{"compound": "Si", "system": "germanium–nitrogen complex (GeSi–NSi), charge -1, atom: Si with 1 N at 1.83 Å and 3 Si at 2.35 to 2.43 Å, 1.8 Å from the defect", "method": "HSE06 ΔSCF on r2SCAN geometries", "remark": "such values missed their lab check; one k-point can split like atoms by about 0.3 eV; the frozen core may make Si's shifts 10 to 20% too large", "Si 2p BE shift vs. pristine crystal [eV]": 0.67}
{"compound": "the aqueous cleavage of the Y-O bond of YF2(H2O)-OY(OH)2(H2O) (a cluster model of Y2O3) by HF with H3O⁺", "system": "3 further explicit waters, etchant at 1 mol/L, its parts already together, a path on which the metal first binds the new group", "method": "LC-ωPBE-D3(BJ)/SMD//B3LYP-D4", "remark": "this method missed its lab check; the change with temperature is unreliable; the metal has fewer neighbors than in many solids, so may react far more easily than its film; the metal may hold too few waters; ωB97M-V's barriers on metals are below measured ones; forms with a further bridge, which can be much lower, were left out", "common logarithm of the transition-state theory (TST) rate per bond per second with 1 molar pre-associated etchant at 80 °C": 7.0}
{"compound": "atomic C on the stepped Mo(321) surface", "system": "C at its most stable site, 1.8 atoms/nm²", "method": "BEEF-vdW on rescaled rev-vdW-DF2 geometries", "remark": "the same calculation in rev-vdW-DF2 missed its lab check on pure metals", "ΔE_ads(C) vs. CH4(g) − 2 H2(g) (< 0 exothermic) [eV]": 1.09}
{"compound": "non-crystalline Al2O3 with 7.2 surface OH groups per square nanometer", "system": "inhibitor layer of bis(dimethylamino)dimethylsilane (bound by SiMe2(NMe2)2 + H* → SiC4H12N* + C2H7N), 1.11 nm² surface unit cell", "method": "r2SCAN+rVV10", "remark": "this method missed its lab check on layers' densities and losses; one patch of a glass that a learned potential made; the full layer is bonded otherwise than a lone molecule; the slab has a lower form", "saturated surface coverage, with filling stopped when sites run out or the energy gain per further molecule is more than 0.6 eV below that of the first [molecules per nm²]": 1.8}